BN [F4̄3m, cubic], Mn-for-B substitution, charge +2, spin 1, about Td symmetry, nucleus: B with 4 N at 1.55 to 1.57 Å, 4.44 Å from the atom with the most spin, mean of 12 alike by PBEsol on HSE06 geometries → isotropic ¹¹B hyperfine coupling a 0.20 MHz, axial ¹¹B hyperfine coupling b (A∥ = a + 2b) 0.28 MHz, quadrupole coupling eQVzz/h of ¹¹B -0.21 MHz, net spin on the atom (in its Voronoi cell) 0.000 electrons